{"formula": "RuPdGe2 (100)", "sg": "P21", "case": "14.7 Å thin film", "xc": "PET-OMat-S (machine-learned potential)", "specific surface energy [J/m2]": 0.9}
{"formula": "Ga5P3As2", "sg": "R3m", "case": "(11-20) surface, 3.9 Å film", "xc": "DFT-LDA", "VBM depth below vacuum [eV]": 5.5}
{"formula": "BN", "case": "Ge substituting for N in a sheet, 1 in 16", "xc": "DFT-LDA", "remark": "doubtful", "electron affinity [eV]": 4.9}
{"formula": "Zr3Si3N8", "sg": "R3", "case": "point defect Vac_Si (q = 0), supercell size: 28 atoms, reference: pure elements", "xc": "r2SCAN meta-GGA", "E_form [eV]": 6.9}
{"formula": "CrGe2SeS2", "sg": "Immm", "xc": "DFT (PBEsol)", "total magnetic moment per atom [μB/atom]": 0.7}
{"formula": "TaMoO4", "sg": "Pm", "case": "two-dimensional (2D) nanosheet, number of layers: 1", "xc": "DFT (PBE)", "remark": "doubtful: it includes the strain energy of another functional's geometry", "formation energy per atom [eV/atom]": -2.1}
{"formula": "TiNb2CN2", "sg": "P-3m1", "case": "point defect H_i (q = 0), supercell size: 24 atoms, reference: pure elements", "xc": "DFT (PBE)", "E_form [eV]": 2.0}
{"formula": "K2AlInTe4", "sg": "I-42m", "xc": "PET-OMAD-S (machine-learned potential)", "formation energy per atom [eV/atom]": -0.7}
{"formula": "MoTeSe", "sg": "C2/m", "case": "sheet, 2 layers", "xc": "rev-vdW-DF2", "remark": "doubtful", "conduction-band effective mass [m₀]": 0.62}
{"formula": "TlAg3", "sg": "Fm-3m", "xc": "MACE-MPA-0 (machine-learned potential)", "V/N [Å3/atom]": 20}
{"formula": "GaAl2P2As", "sg": "P1", "case": "point defect Ga_Al (q = 0) (site 2 of 4), 24 atoms per supercell", "xc": "DFT-LDA", "calculated occupied-unoccupied gap [eV]": 1.329}
{"formula": "RuCoSi2 (110)", "sg": "P4/mmm", "case": "8.1 Å thin film", "xc": "DFT (PBEsol)", "specific surface energy [J/m2]": 1.4}
{"formula": "Sn3SiGe4", "sg": "P3m1", "case": "neutral Sn vacancy (site 3 of 3), 32-atom cell, from the pure elements", "xc": "r2SCAN+rVV10", "remark": "doubtful: it includes the strain energy of another functional's geometry", "E_form [eV]": 3.3}
{"formula": "PbSiC2 (11-20)", "sg": "P3m1", "case": "6.8 Å thin film", "xc": "PBE+D3(BJ)", "remark": "doubtful: it includes the strain energy of another functional's geometry", "specific surface energy [J/m2]": 1.3}
{"formula": "Ba2OS", "sg": "R-3m", "case": "(11-20) surface, 4.1 Å film", "xc": "DFT (PBEsol)", "specific surface energy [J/m2]": 0.4}
{"formula": "NiMg", "sg": "Pm-3m", "case": "point defect Pt_Ni, 1 in every 16 substituted", "xc": "WC", "electronic density of states near the Fermi level (within about 0.4 eV) [states/eV per atom]": 0.473}